r²SCAN run on half-Heusler ScNiSb in F-43m finished: structural energy difference, PbFCl prototype minus this structure = 182 meV atom⁻¹